First-principles data

| Crystal | Symmetry | Case | Method | Remark | Result |
|---|---|---|---|---|---|
| Pt-In-Tl compound Pt4In3Tl | Fmmm, no. 69 | - | GGA-PBEsol | - | lowest zone-center optical phonon frequency (negative if imaginary) 31.04 cm⁻¹ |
| cesium lanthanum sulfide (CsLaS2) | R-3m, no. 166 | (11-20) biaxial strain, ε = +0.8% | GGA-PBEsol | - | lowest zone-center optical phonon frequency (negative if imaginary) 53.18 cm⁻¹ |
| MgCd2SSe2 | Imm2 | - | GGA-PBEsol | - | lowest zone-center optical phonon frequency (negative if imaginary) 41.50 cm⁻¹ |
| HgLiPS4 | I-4, no. 82 | - | PET-MAD-S 1.6+D3(BJ) (machine-learned potential) | - | lowest zone-center optical phonon frequency (negative if imaginary) 46.98 cm⁻¹ |
| Sc-Cu-Zn compound Sc3Cu2Zn | P4/mmm, no. 123 | - | PET-OMAD-S (machine-learned potential) | - | lowest zone-center optical phonon frequency (negative if imaginary) 102.4 cm⁻¹ |
| hexagonal ZnS | - | (11-20) biaxial strain, ε = +3% | AM05 | - | lowest zone-center optical phonon frequency (negative if imaginary) 75.87 cm⁻¹ |
| CaZrWO6 | P312 | - | BEEF-vdW | - | lowest zone-center optical phonon frequency (negative if imaginary) -34.33 cm⁻¹ |
| niobium molybdenum aluminum carbide (Nb3MoAl2C2) | P3m1, no. 156 | - | PET-OMat-S (machine-learned potential) | - | lowest zone-center optical phonon frequency (negative if imaginary) 76.52 cm⁻¹ |
| Ti4MoPt3 | P4/mmm | - | EAM (force field) | doubtful: it relaxed to a cell whose proportions differ from the given one's by over 8% | lowest zone-center optical phonon frequency (negative if imaginary) 64.00 cm⁻¹ |
| Na-Be-Bi compound NaBeBi | P4/nmm, no. 129 | - | GGA-PBEsol | - | lowest zone-center optical phonon frequency (negative if imaginary) -31.06 cm⁻¹ |
| Nb-W-Ru-Co compound NbWRu2Co2 | Imm2, no. 44 | - | SevenNet-0 (machine-learned potential) | - | lowest zone-center optical phonon frequency (negative if imaginary) 16.69 cm⁻¹ |
| Pb4SnSe4Te | R3m | - | PET-OMAD-S (machine-learned potential) | - | lowest zone-center optical phonon frequency (negative if imaginary) 31.61 cm⁻¹ |
| calcium mercury oxide (Ca2HgO3) | Immm, no. 71 | - | BLYP | - | lowest zone-center optical phonon frequency (negative if imaginary) 61.72 cm⁻¹ |
| Ca3PSb | Pmmn | - | GGA-PBEsol | - | lowest zone-center optical phonon frequency (negative if imaginary) 36.32 cm⁻¹ |
| lanthanum lutetium oxide (LaLuO3) | P3m1, no. 156 | - | GGA-PBEsol | - | lowest zone-center optical phonon frequency (negative if imaginary) 99.62 cm⁻¹; average high-frequency dielectric constant 4.779; long-wavelength refractive index n∞ averaged over polarisation directions 2.186; double refraction (ne − no) -0.034 |
| Cd2Zr3O8 | C2/m | - | SevenNet-l3i5 (machine-learned potential) | - | lowest zone-center optical phonon frequency (negative if imaginary) 82.73 cm⁻¹ |
| Ta-Pd compound Ta4Pd | I4/m, no. 87 | - | BEEF-vdW | - | lowest zone-center optical phonon frequency (negative if imaginary) 115.4 cm⁻¹ |
| Al5InN5Sb | Cm, no. 8 | - | MACE-MPA-0 (machine-learned potential) | - | lowest zone-center optical phonon frequency (negative if imaginary) 70.22 cm⁻¹ |
| zirconium aluminum oxide (Zr2AlO) | P63/mmc, no. 194 | - | GGA-PBEsol | - | lowest zone-center optical phonon frequency (negative if imaginary) 79.74 cm⁻¹ |
| iridium tin telluride (IrSnTe4) | P2/m, no. 10 | - | rev-vdW-DF2 | - | lowest zone-center optical phonon frequency (negative if imaginary) 65.39 cm⁻¹ |
| chromium gallium carbide (Cr3GaC2) | P63/mmc, no. 194 | - | PET-OMat-S (machine-learned potential) | - | lowest zone-center optical phonon frequency (negative if imaginary) 71.27 cm⁻¹ |
| Zr2Ni4ZnAl | P-3m1 | - | HSE | - | lowest zone-center optical phonon frequency (negative if imaginary) 105.9 cm⁻¹ |
| HfPd4Al3 | R-3m | - | PET-OMAD-S (machine-learned potential) | - | lowest zone-center optical phonon frequency (negative if imaginary) 75.73 cm⁻¹ |
| ScZn4As2 | P42/mnm | - | MACE-MPA-0 (machine-learned potential) | - | lowest zone-center optical phonon frequency (negative if imaginary) -94.92 cm⁻¹ |